DFT results

compound; method; remark; result
Ga3PO7(11-20) [R3m] on a MgSiN2(120) [Pna2_1] substrate; r2SCAN+rVV10; -; "work of separation W_sep 2.63 J m⁻²; minimum atom–atom distance between film and substrate 1.80 angstrom; dipole potential step across the interface 0.901 eV"
In0.375Al0.625P0.9375Sb0.0625/Hg0.3125Zn0.6875S0.4375Te0.5625 heterojunction, coherently strained to (110)-oriented In0.3125Ga0.6875As; HSE06 + SOC; this method failed a lab check: barrier for electrons; barrier height for electrons going from In0.375Al0.625P0.9375Sb0.0625 to Hg0.3125Zn0.6875S0.4375Te0.5625 -0.400 eV
BaSnO3(110) [Pm-3m] on a UO3(110) [Pm-3m] substrate, coincidence cell 2; r2SCAN+rVV10 with HSE06 band edges; -; "barrier height for holes going from BaSnO3 to UO3 -0.466 eV; barrier height for electrons going from UO3 to BaSnO3 -0.220 eV"
AlSb(110) [F-43m] on a Gd2O3(110) [Ia-3] substrate; r2SCAN+rVV10 with HSE06 band edges; 4f levels left out; "barrier height for holes going from AlSb to Gd2O3 3.15 eV; barrier height for electrons going from Gd2O3 to AlSb -0.687 eV"